Compound; Symmetry; Case; Theory; Remark; Result
monoclinic ZrO2; P21/c; Ni on Zr's site, net spin 2 μB at charge 0 and 1 μB at charge -1; HISS; "the same atoms are lower as another defect; a lower electronic state was found; the host also self-traps holes; such values missed their lab check"; "vertical emission energy for radiative hole capture at charge state -1 0.14 eV; vertical optical ionization energy, hole to the valence band, initial charge state 0 3.12 eV"
monoclinic Ga2O3; -; Vac_O-C_O pair, on the O site with 3 Ga neighbours at a mean 1.91 Å and the O site with 4 Ga neighbours at a mean 2.01 Å, net spin 1 μB at charge +1 and 0 μB at charge 0, in a metastable form at charge +1; hybrid DFT (HSE06); "one charge is never the lowest (negative U); the host also self-traps holes; such energies were too low in their lab check"; "vertical emission energy for radiative hole capture at charge state 0 1.19 eV; vertical optical ionization energy, hole to the valence band, initial charge state +1 3.69 eV"
ordered Hf0.5Zr0.5O2; Pc; point defect C_O, on the O site with 2 Hf + 2 Zr neighbours at a mean 2.19 Å, net spin 1 μB at charge +3 and 0 μB at charge +2; DD-r2SCAN; "it has rearranged away from the named sites; the host also self-traps holes; such values missed their lab check"; "vertical emission energy for radiative hole capture at charge state +2 2.18 eV; vertical optical ionization energy, hole to the valence band, initial charge state +3 4.50 eV"
2H-AlN; -; Vac_N-Vac_Al pair, net spin 0 μB at charge 0 and 1 μB at charge -1; DD-r2SCAN; "a lower electronic state was found; such values missed their lab check"; "vertical optical emission energy, conduction band to defect, charge 0 before capture 2.34 eV; vertical defect-to-conduction-band transition energy, initial charge -1 5.13 eV; vertical emission energy for radiative hole capture at charge state -1 1.52 eV; vertical optical ionization energy, hole to the valence band, initial charge state 0 4.31 eV"